At the r²SCAN level, Ta interstitial in a-Si2N2O (charge state +3, E_F at midgap, averaged over the lowest-energy site of each cell) (remark: not checked against measurements; a learned potential made the glass; the guest binds to a flaw of the glass in some cells) shows a formation energy in the Ta-rich limit (bulk Ta reference) of 4.77 eV and a solution energy referenced to the isolated Ta atom of -3.14 eV.

According to DFT-LDA, rs-GaN with 12.5 cation% Li and 25 cation% Si (stress-free, Ga30Si12Li6N48 SQS supercell, one configuration) (remark: the same calculation in r2SCAN+rVV10 missed its lab check) has an energy referenced to the wurtzite polymorph of 614.0 meV per formula unit.

At the HSE06 on r2SCAN geometries level, the 18 Zn atoms in amorphous oxide with a metal composition of In:Ga:Zn = 1:2:1 (sample 7, generated by quenching, no defect introduced) (remark: such values missed their lab check; a learned potential made the glass) shows a mean absolute ⁶⁷Zn NQCC (C_Q) over all Zn nuclei of 22.3 MHz and a ⟨abs(C_Q)⟩ of ⁶⁷Zn over the 15 sites with 4 Zn–O bonds each of 22.4 MHz.

At the HSE06 ΔSCF on r2SCAN geometries level, the Zn–Sn complex (Zn_Ga–Sn_In) in CuAu-type InGaAs2 (In and Ga in alternate (001) planes (the real alloy is mostly random), charge 0, atom: Sn with 4 As at 2.60 to 2.63 Å, part of the defect) (remark: such values missed their lab check, which had only other elements; one k-point can split like atoms by about 0.3 eV) shows a Sn 3d XPS chemical shift vs. Sn on the In site (q = +1) of -0.26 eV.